Within r²SCAN + T-matrix and Boltzmann transport, a Ca dopant on a Si site in 4H-SiC (4H polytype, quasi-cubic (k) Si site, charge +1, 3 unpaired electrons, no free-carrier scattering, averaged over directions) (remark: this method missed its lab check on dopants that give free carriers; the defect's scattering is probably a little low; leaves out scattering by the defect's spin or reorientation) is found to have a threshold defect concentration (lowering the lattice thermal conductivity at 300 K by 10%) of 1.4e+18 cm⁻³ and a threshold defect concentration (lowering the lattice thermal conductivity at 300 K by 50%) of 4.2e+19 cm⁻³.